First-principles data

clean (0001) face of Al₂O₃ in the alpha phase, surface Al atom (bonded to 3 O, and to F of the adsorbate; 0.2 Å above the adsorbate-free surface's top heavy atom; one of 2 alike) beside intact adsorbed hexafluoroacetylacetone (enol), adsorbed at an areal density of 0.73/nm² by r2SCAN ΔSCF on r2SCAN+rVV10 geometries (remark: its lab check passed, but had no case like this; its calibration, in a metal, may not carry over; at best metastable, as a reacted form is lower; a bond of the surface opens) -> Al 2p3/2 BE (vs. E_vac of the adsorbate-free surface, one-point calibration to experiment) 79.01 eV
conversion of H₂O₂ and Ge(SiH₃)₃(OSiH₃) to H₂O and Ge(SiH₃)₂(OSiH₃)₂ in an aqueous medium, undissociated solutes at 1 mol L⁻¹ in pure water, no explicit solvent molecules by r2SCAN-D4/SMD//B3LYP-D4 (remark: checked against only a few measurements) -> G(products) − G(reactants) at 25 °C -428.9 kJ mol⁻¹
Mo(CO)₆* + O* → Mo(CO)₅* + CO₂* on Mo(110) predosed to 4.6 O per nm², slab cell with a surface area of 1.75 nm² by optB88-vdW//rev-vdW-DF2 (remark: the same calculation in rev-vdW-DF2 missed its lab check on clean surfaces' barriers; the barrier may be too high, as the path starts above the reactants' lowest state; the clean surface's cell may differ in width) -> transition-state destabilization relative to the clean surface, both energies referenced to the gas (positive = less stable) 0.92 eV
asymmetric 44.4° grain boundary (1 -11 5)/(-1 -1 1) (Σ21) in fluorite NiSi2 by PBEsol + Landauer transport (remark: the same calculation in r2SCAN missed its lab check on pure metals' clean boundaries; may not be converged) -> resistance-area product 3.42 fΩ m², mean electron reflectivity seen from the (1 1̄1 5) grain 65.6 %, mean electron reflectivity seen from the (1̄ 1̄ 1) grain 68.1 %, conductance per area from the Landauer formula 0.1953 ×10¹⁵ S/m²
wurtzite AlN doped with 33.3% In on the cation sites, single-domain (0001) epitaxial film, 0% biaxial strain, alloy modeled by one Al₃₂In₁₆N₄₈ SQS by r2SCAN+rVV10 -> clamped-ion piezoelectric stress constant e33 -0.59 C/m2, ion-relaxation contribution to e33 1.90 C/m2, C33 (clamped-ion) 422 GPa
Ir(111) surface with a 1/4 ML (2×2) oxygen overlayer in fcc hollow sites, Cl atom (bonded to Si, and to Ir of the surface) of intact adsorbed Si2Cl6, adsorbed at an areal density of 0.98/nm² by PBEsol ΔSCF on r2SCAN+rVV10 geometries (remark: not checked against measurements; at best metastable, as a reacted form is lower) -> Cl 2p3/2 XPS chemical shift referenced to Cl bonded to Si in the free Si₂Cl₆ molecule after addition of the adsorbate-free surface's work function -1.16 eV
the reaction MoOBr2* → MoOBr* + Br* on Si-terminated hexagonal MoSi2(10-11) by harmonic transition-state theory on RPBE//rev-vdW-DF2 (remark: the surface itself rearranges) -> log10(k_rev/s⁻¹) at 300 °C, per site at unit coverages 6.7
Sn_Ga with added F near the a-Al₂O₃/a-InGaZnO₄ interface, z = 6.9 Å into amorphous InGaZnO₄, with z = 0 at interface 1 by HSE06 (remark: one site in one model; includes a wider rearrangement of the stack; not checked against measurements) -> F dissociation energy to interstitial F 6.3 Å into a-InGaZnO₄, E_F at the VBM of a-InGaZnO₄ -2.53 eV, E_bind (> 0 if bound) relative to interstitial F 6.3 Å into amorphous InGaZnO₄, E_F at mid-gap (a-InGaZnO₄) 0.09 eV, binding energy (positive if bound) relative to interstitial F 6.3 Å into the amorphous InGaZnO₄, Fermi level at the CBM of amorphous InGaZnO₄ 0.23 eV
single Cu adatom on the W_0.75Co_0.25 top layer of W(110) by PBEsol (remark: the same calculation in r2SCAN+rVV10 missed its lab check on metal adatoms; the added element's arrangement is assumed) -> E_b of the adatom relative to the free atom (negative = bound) -4.069 eV
wurtzite GaN doped with 33.3% La on the cation sites, (0001) epitaxial film, -2% biaxial strain, alloy modeled by one Ga₃₂La₁₆N₄₈ SQS by r2SCAN+rVV10 (remark: not checked against measurements) -> ε_11^S (static, ⊥ c) 17.30, static dielectric constant along c at fixed strain 19.23
As1 Ta1 [I4₁md], free-standing 1.76 nm thick (001) film, 12 atomic planes, top and bottom surfaces differ, upper one terminated by Ta by RPBE on rescaled r2SCAN geometries (remark: not checked against measurements) -> per-atom excess energy E_exc vs. bulk (0 K) 0.241 eV per atom, effective surface energy γ_eff at 0 K (excess energy per nominal area) 1.91 J/m²
benzene adsorbed on TiN(111), with a full layer of O in the places of the next N, and H on one O in three, molecular adsorption, coverage 1.08 nm⁻² by r2SCAN+rVV10 (remark: an idealized termination) -> substrate deformation energy E_def,sub 0.01 eV, E_def(adsorbate) 0.01 eV, interaction energy of adsorbate and substrate frozen in their adsorbed geometries -0.57 eV, adsorption energy contribution from nonlocal vdW correlation -0.35 eV
gas-phase oxidative addition Rh(acac)(cod) + NH3 → RhH(acac)(NH2)(cod), acac: acetylacetonate, cod: 1,5-cyclooctadiene by ωB97X-D3(BJ) (remark: a species has a lower, rearranged form) -> charge on the rhodium centre in the product by Hirshfeld partitioning 0.46 e
gas-phase dissociative electron attachment e⁻ + AsH2(OEt) → AsH2 + OEt⁻ by ωB97M-V//ωB97X-D3(BJ) (remark: not checked against measurements) -> thermochemical reaction threshold ΔE(0 K) 1.22 eV
2H-WSe₂, Bi-for-Se substitution (Bi_Se) by HSE06 (remark: not checked against measurements) -> PL band width W(300 K) for electron capture by the 0 state 0.17 eV
interstitial H in amorphous In-Ga oxide (In:Ga = 1:2), Fermi level at the conduction band minimum, against ½H2 by r2SCAN (remark: a learned potential made the glass; not checked against measurements) -> sample-to-sample standard deviation of E_form at the most favourable site, charge state +1 0.12 eV, standard deviation across samples of the formation energy at the most stable site in charge state -1 (hydride only for charge -1) 0.14 eV
bare Co(0001), bis(ethylcyclopentadienyl)ruthenium adsorbed on a full inhibitor layer of aniline (bound by aniline → C6H6N* + ½ H2; 2.0 per nm²), 1.47 nm² cell, gas at 10 Pa by transition-state theory on optB88-vdW//r2SCAN+rVV10 (remark: not checked against measurements; the inhibitors move aside, over an unknown barrier; with estimated vibrations) -> log10 θ_eq of the intact molecule at 250 °C, neglecting reactions -2.8
Pt1 Si1 [Pnma], Co-for-Pt substitution (Co_Pt) by PBEsol (remark: the crystal distorts easily, so it may depend on the cell) -> defect relaxation volume (192-site supercell) -6.8 Å3, separation between the defect atom and its nearest Si neighbour 2.31 Å, QTAIM charge of the Co defect atom -0.32 e
SiO₂-on-germanium system with (001) substrate orientation, mean line of the regular Si atoms inside the amorphous SiO2 in a stack by PBEsol on HSE06 geometries (remark: one small model of the interface; the frozen core made Si's shifts 12% too large in test molecules) -> standard deviation of the initial-state Si 2p core-level shift across atoms 0.16 eV
interfacial H at coincident Ru(0001)/TaN(0001) (WC type, Ta-terminated), Γ = 1/1.01 atoms/nm², 16:13 interface supercell, twisted by 13.9°, TaN lattice strained 2.2% and 2.2% by RPBE (remark: the same calculation in r2SCAN missed its lab check; an idealized interface, with no sites tried inside the TaN; the conductor would break within itself first) -> change in ideal work of separation per segregant atom, Rice-Wang thermodynamic model, segregant on the TaN fracture surface (negative if embrittling) -1.20 eV
H₃PO₄ attack on an YCl₂(H₂O)-OY(OH)₂(H₂O) cluster representing Y₂O₃ with Y–O bond rupture in aqueous medium, 3 additional explicit H₂O, etchant at 1 mol L⁻¹, path starting with binding of the new group at the metal center by ωB97M-V/SMD//B3LYP-D4 (remark: this method missed its lab check; includes the metal's uptake of water; the metal may hold too few waters; forms with a further bridge, which can be much lower, were left out) -> E_el(reactant complex) − E_el(separated reactants) -217.2 kJ mol⁻¹, ΔE_elec of TS1 (Y-O formation) vs. separated reactants -210.9 kJ mol⁻¹, first-intermediate electronic energy (after the metal binds a new group other than water, before bond cleavage) referenced to the reactants at infinite separation -281.8 kJ mol⁻¹, E_el(TS2, H transfer) − E_el(separated reactants) -236.5 kJ mol⁻¹, relative electronic energy of intermediate 2 with the bond uncleaved and a new ligand other than water at the metal center (separated reactants = 0) -245.6 kJ mol⁻¹, ΔE(TS3, Y–O cleavage) relative to isolated reactants -230.1 kJ mol⁻¹
hydroxylated In₂O₃ (bixbyite) (111), 3.4 bridging OH/nm^2, reaction O-InMe2* + O → O-InMe(CH2)* + OH (hydrogen abstraction by a radical; following O-H* + InMe3 → O-InMe2* + CH4; the grafted In is bonded to one O and one OH of the surface), in-plane supercell area 1.78 nm² by ωB97M-V//r2SCAN+rVV10 (remark: not checked against measurements) -> ΔE_rxn from the separated reactants to the separated products 0.01 eV
Si(100)-(2×1):H,OH with one of each on every dimer and all OH along the same edge of the row, Zr atom (bonded to 4 N, and to O of the surface) of intact adsorbed Zr(NMe2)4, adsorbed at an areal density of 0.85/nm² by r2SCAN on r2SCAN+rVV10 geometries (remark: at best metastable, as a reacted form is lower) -> ground-state QTAIM charge of Zr 2.37 e, Bader charge of Zr with the core hole (hole charge included) 2.27 e, ΔN_Bader of the adsorbate (core-hole state minus ground state, overestimates charge transfer) 0.14
O interstitial in amorphous In-Ga-Zn-O (In:Ga:Zn = 3:2:1), at a site where it rests at charge 0 as a peroxide ion, with O bonded to Ga at 1.94 Å, Ga at 2.00 Å, and O bonded to Zn at 1.97 Å, Zn at 2.35 Å, Fermi level at the conduction band minimum, against ½O2 by HISS (remark: a learned potential made the glass; not checked against measurements, and a related check on crystals missed; a single hole may be bound too weakly; one site in one model) -> energy required to form the defect in charge state -1 -0.04 eV
Hf1 O4 Zr1 [Pc], C-for-O substitution (C_O), polar orthorhombic phase, Hf and Zr in alternate (001) planes, charge +1, spin 1/2, on the O site with 2 Hf and 2 Zr at a mean 2.19 Å, about C1 symmetry, nucleus: C with 1 O at 1.43 Å, 2 Zr at 2.23 to 2.26 Å and 2 Hf at 2.36 to 2.53 Å, part of the defect and with the most spin by r2SCAN on HSE06 geometries (remark: this charge is never the stable one; in a test radical the isotropic part was over 25% off the all-electron value) -> ¹³C Fermi contact term a 114 MHz, ¹³C anisotropic hyperfine parameter b (A∥ = a + 2b) 64.4 MHz
intermediate in the aqueous cleavage of the In-N bond of In(OH)F(H2O)-NHIn(OH)2(H2O) (a cluster model of InN) by HF with H3O⁺, 3 further explicit waters, etchant at 1 mol/L, its parts already together, a path on which the metal first binds the new group; at this point: with the bond whole and a new group other than water on the metal by ωB97M-V/SMD//B3LYP-D4 -> WBI(In–N_leaving) 0.45, central In atomic charge (IAO) 1.62 e, IAO partial charge of the leaving nitrogen atom -1.00 e
amorphous indium-gallium oxide (1:5 In:Ga), O atom (neighbours Ga at 1.88 Å (which has 4 O), Ga at 1.92 Å (3 O), Ga at 1.96 Å (5 O); 2.39 Å from the defect) at an O vacancy (charge +1; the missing O was bonded to 1 In and 2 Ga; nearest metals Ga at 1.5 Å, Ga at 2.5 Å, In at 2.6 Å, In at 3.4 Å and Ga at 3.6 Å) by LAK on r2SCAN geometries (remark: not checked against measurements; a learned potential made the glass; this form is never the stable one in HSE06) -> ¹⁷O a_iso -83.0 MHz, oxygen-17 principal hyperfine parameter A of smallest magnitude -72.0 MHz, ¹⁷O hyperfine principal value (intermediate in magnitude) -73.0 MHz, oxygen-17 principal hyperfine parameter A of largest magnitude -103 MHz
gas-phase dissociative attachment (e + InCl(OH) → OH⁻ + InCl) by B2GP-PLYP-D3(BJ)//ωB97X-D3(BJ) (remark: not checked against measurements) -> thermochemical reaction threshold ΔE(0 K) -0.19 eV
Ru(EtCp)2 adsorbed on a free monolayer of MoS2, molecular adsorption, coverage 0.72 nm⁻² by r2SCAN+rVV10 -> adsorbate net charge from Bader analysis 0.00 e, vacuum level shift upon adsorption -0.09 eV
germanium-doped 3C-SiC (F-43m) with [Ge_Si] = 4.5×10²⁰ cm⁻³ (0.926% of that sublattice), neutral dopants in a periodic supercell, undoped r2SCAN lattice parameters, without SOC by LAK on r2SCAN geometries (remark: the same calculation in HSE06 missed its lab check) -> calculated doping-induced band gap change between the host-like band edges 0.002 eV
amorphous In-Ga oxide (In:Ga = 1:1), Ga atom (bonded to 4 O; 2.72 Å from the defect) at an O vacancy (charge 0; the missing O was bonded to 1 In and 2 Ga; nearest metals Ga at 1.6 Å, In at 1.6 Å, Ga at 2.7 Å, Ga at 3.0 Å and In at 3.2 Å) by HSE06 on r2SCAN geometries (remark: such values missed their lab check; a learned potential made the glass) -> ⁷¹Ga C_Q -28.2 MHz
α-cristobalite SiO₂(101) with 4.9 single Si-OH groups per nm², reaction Mo(CO)6 → Mo(CO)5* + CO (neutral ligand's displacement), in-plane supercell area 1.63 nm² by r2SCAN+rVV10 -> zero-point energy correction to the activation energy from the adsorbed state -0.03 eV, change in the transition-state energy on including ZPE, versus separated reactants -0.01 eV, ZPE correction to the adsorption energy of the unreacted adsorbed state 0.01 eV, zero-point vibrational contribution to the energy of reaction, from isolated reactants to isolated products -0.04 eV